DFT results

a-InGaZnO<sub>4</sub> cooled at a rate of 3 × 10¹² K/s, O atom (bonded to 2 In and 1 Ga at 1.86 to 2.22 Å), defect-free, quenched sample 4 by r2SCAN with semicore states (remark: such values missed their lab check; a learned potential made the glass) -> quadrupole coupling C_Q of ¹⁷O 5.47 MHz